Computed values

[DFT (PBEsol)] hydroxylated m-HfO2(-111) (2.3 terminal OH and 2.3 μ-OH per nm²), band of the Mo-O stretch of O bonded to Mo (one mode per cell) at the reacting site before the step O-MoF5* + H2O → O-MoF4(OH)* + HF (earlier: MoF6 binds at O-H and loses F as HF), cell area 1.3 nm² (remark: not checked against measurements; other bonds also changed, which the equation doesn't show): absolute IR intensity A per cell (E-field perpendicular to the surface) = 14 km/mol
[r2SCAN+rVV10//rev-vdW-DF2] MoF5 on Si-terminated Mo3Si(110) with 17.7 Mo atoms per nm² preadsorbed, surface cell area 1.35 nm² (remark: the same calculation in rev-vdW-DF2 missed its lab check on clean surfaces; may include the slab's own magnetism; an adsorbed state may be short-lived; it may split as it lands): Ead (negative = bound) = -6.59 eV
[optB88-vdW//rev-vdW-DF2] reaction MoCp(CO)(NO)* → MoCp(NO)* + CO* on Mo(111) (remark: this method puts whole depositions too far uphill): reaction energy with each species adsorbed separately = 0.23 eV
[detailed balance with unit sticking on RPBE//rev-vdW-DF2] AlCpCl2 adsorbed on Al/Cu-terminated η2-CuAl(001) (axes b < c < a) (remark: the same calculation in rev-vdW-DF2 missed its lab check on binding energies): log10 of the rate constant for desorption in s⁻¹ at 200 °C = 7.7, log10 of the rate constant for desorption in s⁻¹ at 300 °C = 9.3, log10 of the rate constant for desorption in s⁻¹ at 400 °C = 10.5
[HSE06 on r2SCAN geometries] cubic BN (F-43m) doped with Ge on 1.56% of the B sites (1.3×10²¹ cm⁻³), periodic neutral impurities, r2SCAN lattice of the undoped host, spin-orbit coupling neglected (remark: not checked against measurements): shift of the valence band maximum on doping, referenced to the host atomic cores = -0.040 eV, spectral weight PKm(k) of the valence band edge state = 99 %, Ge contribution to the valence band maximum = 0.3 %, shift of the conduction band minimum on doping, referenced to the host atomic cores = -0.187 eV, spectral weight retained by the conduction band edge = 98 %, CBM weight on Ge = 6.1 %
[PBEsol on HSE06 geometries] GaP, tellurium-vacancy pair (TeP–VGa), charge -1, spin 1/2, about Cs symmetry, nucleus: P with 3 Ga at 2.31 to 2.33 Å, 3.73 Å from the atom with the most spin, mean of 2 alike: atomic spin population (Voronoi partitioning) = 0.051 electrons
[PBE0-D3(BJ)//ωB97X-D3(BJ)] the gas-phase dissociative ionization e⁻ + CrCpF → CrCp + F⁺ + 2 e⁻ (remark: not checked against measurements): Eth (thermochemical, 0 K) = 23.00 eV
[PBEsol (partly with r2SCAN force constants) + T-matrix and Boltzmann transport] rutile GeO2, hydrogen at an interstitial site (H_i), charge state +1, free-carrier scattering neglected, defect concentration 1 × 10²⁰ cm⁻³ (remark: the same calculation in r2SCAN missed its lab check on dopants that give free carriers; the defect's scattering is probably a little low): average phonon-defect scattering rate at 1.5 THz = 0.17 ns⁻¹, average phonon-defect scattering rate at 2 THz = 0.47 ns⁻¹, average phonon-defect scattering rate at 3 THz = 2.4 ns⁻¹, average phonon-defect scattering rate at 4 THz = 11 ns⁻¹, average phonon-defect scattering rate at 6 THz = 32 ns⁻¹, average phonon-defect scattering rate at 8 THz = 30 ns⁻¹
[RPBE on r2SCAN geometries] amorphous TiN with one added Nb atom, starting positions at the largest voids, after relaxation, mean over sites (remark: the same calculation in r2SCAN missed its lab check; a learned potential made the glass; the glass settled further at some sites; some hops don't start from their lowest state; single hops understate the barrier to diffusion): lowest hopping barrier (single jump) = 2.15 eV, E_sol at the TS of the minimum-barrier hop (vs. bulk Nb) = 2.69 eV
[HSE06 hybrid DFT] vacant O site near the interface of the Hf0.5Zr0.5O2/SiO2 stack on the (001) face of Si, 2.7 Å into the amorphous SiO2 from interface 2, the first interface of SiO2 with Hf0.5Zr0.5O2, at a site bonded to 2 Si (remark: one site in one model): M_tot (spin) for charge state +2 = 0.00 Bohr magnetons, minimum Si–Si distance across the vacancy (q = +2) = 4.67 Å
[r2SCAN with semicore states] amorphous ternary oxide containing gallium and zinc in a mole ratio of 1 to 2, Zn atom (bonded to 4 O at 1.89 to 2.05 Å), defect-free, melt-quenched sample 7 (remark: such values missed their lab check; a learned potential made the glass): ⁶⁷Zn quadrupolar coupling constant C_Q = 20.9 MHz
[r2SCAN+rVV10//rev-vdW-DF2] CH2CH2OH/Ru(0001) precovered with dmbd at a density of 1.3 nm⁻², 1.59 nm² cell, dmbd: 2,3-dimethylbutadiene (remark: the same calculation in rev-vdW-DF2 missed its lab check on clean surfaces; the clean surface's cell may differ in width): coverage-induced change in adsorption energy from the clean surface (positive if weaker) = 0.28 eV
[r2SCAN+rVV10] initially bare Rh(100), after adsorbing 3.5 S per nm², 1.15 nm² cell (remark: its electronic state is in doubt): avg. Bader partial charge prior to modification, surface Rh binding 1 added S = -0.04 e, post-modification mean Bader charge of surface Rh bound to 1 added S = 0.06 e, initial mean bond distance to back-bonded Rh neighbours, intact bonds, for surface Rh that takes up 1 added S = 2.650 Å, average backbond length to Rh after the modification for surface Rh bound to 1 of the added S (intact backbonds only) = 2.670 Å
[r2SCAN meta-GGA] In-doped wurtzite CdSe (P6₃mc) with In on 2.78% of the Cd sites (4.9×10²⁰ cm⁻³), regular array of uncharged dopant atoms, r2SCAN+rVV10-optimized cell of the undoped host, spin-orbit effects omitted (remark: not checked against measurements): Fermi energy EF above the conduction-band minimum (CBM) = 1.046 eV
[r2SCAN with a full core hole] amorphous ternary oxide containing indium and gallium in a mole ratio of 1 to 5, O atom (neighbours Ga at 1.88 Å (which has 4 O), Ga at 1.90 Å (4 O), Ga at 1.93 Å (4 O); 3.81 Å from the defect) at an O vacancy (charge +2; the missing O was bonded to 3 Ga; nearest metals Ga at 1.7 Å, Ga at 2.1 Å, Ga at 2.2 Å, Ga at 2.5 Å and Ga at 3.3 Å), broadening = 1 eV, energy calibrated to expt. ZnO peak (remark: not checked against measurements; a learned potential made the glass): O K-edge XANES peak height (absolute cross section, peak 1 of 2) = 1.30 Mb, O K-edge absorption cross section at the 2nd of 2 peaks = 0.99 Mb
[PBEsol ΔSCF on r2SCAN+rVV10 geometries] hydroxylated (-111) surface of monoclinic ZrO2 with 4.5 bridging OH groups per nm², C atom (in C4H13N2OZr; bonded to 3 H and N; one of 4 alike) of the adsorbed product of the step O-Zr(NMe2)3* + H2O → O-Zr(NMe2)2(OH)* + HNMe2 (earlier: Zr(NMe2)4 binds at O-H and loses NMe2 as HNMe2), at a coverage of 0.75/nm² (remark: not checked against measurements; the product may have lower forms): ΔBE C 1s vs. isolated Zr(NMe2)4 molecule (C bonded to 3 H and N, 8-atom average) = -0.83 eV
[r2SCAN+rVV10] α-cristobalite SiO2(101) with 4.9 single silanols per nm², reaction O-Si(OH)(OEt)2* + H2O → O-Si(OH)2(OEt)* + EtOH (co-reactant's ligand exchange; following O-H* + Si(OEt)4 → O-Si(OEt)3* + EtOH and then O-Si(OEt)3* + H2O → O-Si(OH)(OEt)2* + EtOH; the grafted Si is bonded to one O of the surface), 1.63 nm² cell (remark: this method missed its lab check on barriers; a higher saddle may lie on the way): intrinsic activation energy (adsorbed state to transition state) = 1.22 eV, energy of the transition state with respect to the infinitely separated reactants = 0.41 eV, reverse barrier height measured from the adsorbed product state = 1.13 eV
[r2SCAN meta-GGA] amorphous In-Ga-Zn oxide (In:Ga:Zn = 2:1:1), O atom (bonded to 3 In and 1 Ga; 2.48 Å from the defect) at an O vacancy holding one H (charge -1; as H on metal; the missing O was bonded to 3 In and 1 Zn; nearest metals Zn at 1.7 Å, In at 1.9 Å, In at 2.0 Å, In at 2.4 Å and Ga at 3.7 Å) (remark: such values missed their lab check; a learned potential made the glass; it may ionize in a larger cell; metals trap two of the electrons, and in HSE06 such forms are almost never as stable as charge +1): electric quadrupole coupling constant C_Q of the O-17 nucleus = -2.07 MHz, electric-field-gradient (EFG) asymmetry η = 0.74
[TASK on r2SCAN geometries] F-43m GaSb host with silicon incorporated at 3.12% of the gallium lattice positions (5.5×10²⁰ cm⁻³), regular array of uncharged dopant atoms, r2SCAN+rVV10-optimized cell of the undoped host, spin-orbit effects omitted (remark: not checked against measurements; the sampled k-points may miss some valleys): Fermi energy measured from the bottom of the conduction band in the dopant-free host with as many added electrons and a uniform neutralizing background = 0.540 eV
[RPBE on rescaled r2SCAN geometries] ZrSi2 [#63], freestanding nanowire (growth direction [001], diameter 0.42 nm), ZrSi2 per period, 3 atoms in total (remark: another spin state competes): DOS at EF = 0.823 states/(eV atom)
[HISS] rhombohedral LaAlO3 [#167], vacancy on the aluminum sublattice (VAl), total magnetization (μB): 1 for q = 0, 0 for q = -1 (remark: the same atoms are lower as another defect; one charge is never the lowest (negative U); such values missed their lab check): relaxation energy in charge state 0, from the equilibrium geometry of charge state -1 = 1.59 eV, Huang–Rhys factor for lattice relaxation after the charge-state change -1 → 0, evaluated in charge state 0 = 60, effective phonon energy ħΩ in charge state 0, along the 0/-1 configuration coordinate = 23 meV, relaxation energy in charge state -1, from the equilibrium geometry of charge state 0 = 1.75 eV, Huang–Rhys factor for lattice relaxation after the charge-state change 0 → -1, evaluated in charge state -1 = 52, effective phonon energy ħΩ in charge state -1, along the 0/-1 configuration coordinate = 30 meV
[r2SCAN+rVV10] a shorted capacitor of wurtzite AlN (0001) between Pd(001) electrodes, 8 cation planes thick, fcc Pd strained to fit the film, abrupt single-domain model, at the interface that the polarization points away from (remark: not checked against measurements): areal density of N(film)–Pd(electrode) contacts = 13.7 per nm², shortest distance from a film nitrogen atom to an electrode palladium atom = 2.05 Å, avg. contact length, film N to electrode Pd = 2.17 Å, areal density of Al(film)–Pd(electrode) contacts = 20.6 per nm², shortest distance from a film aluminum atom to an electrode palladium atom = 2.73 Å, avg. contact length, film Al to electrode Pd = 2.93 Å
[r2SCAN meta-GGA] O vacancy with added H and F near the interface of Al2O3 on GaN(0001), interface 1 between GaN (Ga face, (0001)) and amorphous Al2O3, 0.8 Å into the Al2O3 (remark: one site in one model; the same calculation in HSE06 missed its lab check): +2/0 CTL relative to the GaN VBM = 1.71 eV
[B2GP-PLYP-D3(BJ)//ωB97X-D3(BJ)] the gas-phase dissociative electron attachment e⁻ + Sn(OEt)4 → Sn(OEt)3⁻ + OEt (remark: not checked against measurements; a structure keeps a stray imaginary mode): Eth (thermochemical, 0 K) = 0.08 eV
[RPBE] Σ9 (221) symmetric tilt boundary about [1-10] in fcc Ag, with Ga on an Ag site, 80-site bicrystal (narrowest width 5.8 Å, GBs 14 Å apart) with one Ga per 0.51 nm² of GB, stretched normal to the GB plane at 0 K with the lateral cell vectors frozen (remark: not checked against measurements; too small to tell from the scatter between runs): segregation-induced change in ideal GB tensile strength relative to the clean GB = -5.2 %
[PBE0-D3(BJ)/SMD//B3LYP-D4] aqueous etch step in which the Si-O bond of the Sn-silicate cluster SiF3-OSn(OH)3 is acid-hydrolyzed with H3O⁺, associative alternative to the lowest reaction path identified, at 1 M etchant with 3 more explicit waters (remark: this method missed its lab check; the metal has fewer neighbors than in many solids, so may react far more easily than its film; the metal may hold too few waters; forms with a further bridge, which can be much lower, were left out): largest free energy barrier at 25 °C measured from the reactants or any preceding minimum = 43.0 kJ/mol
[RPBE ΔSCF on r2SCAN+rVV10 geometries] Cu(111) (clean surface), N atom (bonded to 2 C and Si, and to Cu of the surface; one of 2 alike) of intact adsorbed SiMe(NMe2)3, at a coverage of 1.14/nm² (remark: not checked against measurements; the hole is probably overscreened in this small cell): core-level N 1s binding-energy shift (relative to N bonded to 2 C and Si in gaseous SiMe(NMe2)3, after adding the adsorbate-free surface's work function) = 0.43 eV
[DD-r2SCAN] β-Si3N4, silicon-titanium pair (SiN–TiSi), ground-state structure at each charge state q (remark: the spin is unsure; the supercell may bias an open shell's anisotropy; not checked against measurements): biaxial strain coefficient of the formation energy ((001) plane, tensile strain positive) in charge state +2, Fermi energy at the valence-band maximum = -185 meV/%, rate of change of the formation energy with uniaxial-stress tensile strain along [100], q = +2, Fermi energy at the valence band edge, lowest value over orientations = -113 meV/%, maximum strain derivative of the defect formation energy over orientations, uniaxial tension along [100], charge state +2, Fermi level at the VBM = 63 meV/%
[HISS] 2H-WS2 [#194], nitrogen incorporated on the sulfur sublattice (NS), total magnetization (μB): 1 for q = 0, 0 for q = -1: ΔQ (0/-1) = 0.60 amu^½ Å, peak atomic displacement for the 0/-1 charge-state pair = 0.03 Å
[ωB97X-D3(BJ)] gaseous Al(NH2)Cl2: total dipole moment = 2.36 D
[optB88-vdW//rev-vdW-DF2] the reaction CH2NH* → CH2N* + H* on Co/Si-terminated CoSi2(110) (remark: not checked against measurements): reaction energy with each species adsorbed separately = 0.41 eV
[r2SCAN with semicore states] amorphous ternary oxide containing indium and gallium in a mole ratio of 3 to 1, In atom (bonded to 5 O at 2.04 to 2.19 Å), defect-free, melt-quenched sample 5 (remark: such values missed their lab check, which had only other elements; a learned potential made the glass; the sign means little, as η is near 1): ¹¹⁵In C_Q = 204 MHz